Formula & Symmetry & System & Functional & Result \\
\hline
ScCr(BO3)2 & R-3 & - & Boltzmann equation in r2SCAN+U & off-diagonal share of the phonon thermal conductivity at room temperature in an r2SCAN+U BTE calculation 1.25 %; r2SCAN+U BTE mode-averaged phonon linewidth normalized by frequency at room temperature 0.69 % \\
ZnInAsS & R3m & - & perturbation theory (r2SCAN) & ε_∞ used in AMSET 8.3 \\
Y3InN & Pm-3m & - & isotropic Eliashberg theory in r2SCAN & superconducting critical temperature T_c from the isotropic Eliashberg equations 0.0 K \\
Ca₂GeVO₆ & P2₁/c, No. 14 & element: V & harmonic phonons in HSE06 (with PBEsol+U's Born charges) & per-axis RMS thermal displacement of V atoms at 0 K from HSE06 0.0362 angstrom; per-axis RMS thermal displacement of V atoms at 298 K from HSE06 0.057 angstrom \\